First-principles data

surface step N2H4* + F* → NH2NH* + HF* on an Mo(321) slab carrying 10.8 preadsorbed F atoms per nm², periodic surface cell of 1.11 square nanometres
functional: harmonic transition-state theory on optB88-vdW//rev-vdW-DF2
remark: the same calculation in rev-vdW-DF2 missed its lab check on clean surfaces' barriers
log₁₀(k_−1/s⁻¹), reverse step, per site with θ = 1 for each reacting adsorbate, T = 300 °C: 7.6

reaction Ru(C6H6)(chd)* → Ru(chd)* + C6H6* on Ru(10-11), chd: 1,3-cyclohexadiene
functional: harmonic transition-state theory on RPBE//rev-vdW-DF2
remark: an adsorbate's ring lies on the surface, and has nearly left its metal; the path may rise further; only an estimate, as no saddle converged; further bonds break past the saddle
log₁₀(k_−1/s⁻¹), reverse step, per site with θ = 1 for each reacting adsorbate, T = 300 °C: -14.1

reaction between surface-bound Si3H8 and one bromine adatom that leaves SiH3SiH2SiH2 and HBr adsorbed on the Si-terminated (10-11) face of hexagonal MoSi2
functional: harmonic transition-state theory on RPBE//rev-vdW-DF2
remark: a bond is so stretched that an adsorbate may be little more than its pieces
log₁₀(k_−1/s⁻¹), reverse step, per site with θ = 1 for each reacting adsorbate, T = 300 °C: 1.7